First-principles data

cubic Y2O3 [Ia-3], Si on Y's site, charge +2, spin 1/2, on the Y site with 6 O at a mean 2.28 Å, about C1 symmetry, nucleus: O with 3 Y at 2.23 to 2.34 Å, with the most spin by r2SCAN on HSE06 geometries (remark: in a test radical the isotropic part was over 25% off the all-electron value) -> ¹⁷O A_iso -86.1 MHz, ¹⁷O anisotropic HFCC A_aniso (A∥ = A_iso + 2A_aniso) -111 MHz
gallium zinc oxide (amorphous, 1 Ga per 2 Zn), O atom (bonded to 4 Zn; 2.79 Å from the defect) at an O vacancy (charge +2; the missing O was bonded to 1 Ga and 3 Zn; nearest metals Ga at 2.1 Å, Zn at 2.3 Å, Zn at 2.4 Å, Zn at 2.5 Å and Zn at 3.2 Å) by r2SCAN (remark: such values missed their lab check; a learned potential made the glass) -> ¹⁷O quadrupolar coupling constant C_Q -1.88 MHz, quadrupolar asymmetry parameter η_Q 0.34
(-111)-oriented monoclinic HfO2 after surface hydroxylation (2.3 × 10¹⁴ terminal and 2.3 × 10¹⁴ bridging OH groups/cm²), surface O atom (bonded to 3 Hf, and to Sn of the adsorbate; 1.3 Å below the adsorbate-free surface's top heavy atom) beside the adsorbed product of the step O-H* + Sn(NMe2)4 → O-Sn(NMe2)3* + HNMe2, coverage 0.76 per nm² by r2SCAN ΔSCF on r2SCAN+rVV10 geometries (remark: its lab check passed, but had no case like this; the product may have lower forms) -> binding energy E_b of the oxygen 1s level with respect to the vacuum level of the surface without adsorbates (calibrated to one measured line) 534.98 eV, XPS chemical shift of O 1s from the substrate component -0.22 eV, ΔBE_initial(O 1s) vs. substrate peak -0.20 eV, O 1s core-level shift from the substrate line (final-state part only) -0.02 eV
indium gallium oxide (amorphous, 3 In per 1 Ga), Ga atom (bonded to 4 O; 3.92 Å from the defect) at an O vacancy (charge 0; the missing O was bonded to 3 In; nearest metals In at 1.6 Å, In at 2.2 Å, In at 2.6 Å, In at 2.8 Å and Ga at 3.0 Å) by LAK on r2SCAN geometries (remark: such values missed their lab check; a learned potential made the glass) -> nuclear quadrupole coupling constant C_Q of ⁷¹Ga 11.3 MHz